We ran ωB97M-V/SMD//B3LYP-D4 on the second intermediate in the aqueous cleavage of the Ge-Cl bond of Ge(OH)3-Cl by acid hydrolysis with H3O⁺ (3 further explicit waters, etchant at 1 mol/L, associative path; at this point: adduct) and found that its Ge–Cl(leaving group) Wiberg bond index is 0.52, its IAO net charge q(Ge) of the central atom is 1.64 e and its IAO atomic charge on the departing Cl atom is -0.56 e.
We ran rev-vdW-DF2 on the reaction tmm* → CH2C(CH)CH2* + H* on Si-terminated tetragonal WSi2(112) (tmm: trimethylenemethane) and found that its length of the breaking C-H bond in the transition state is 1.60 Å, its imaginary frequency of the transition state (magnitude, rigid slab) is 772 cm-1, its Q_ads^TS (Bader, net) is -1.60 e and its ZPVE correction to the forward barrier height is -0.16 eV.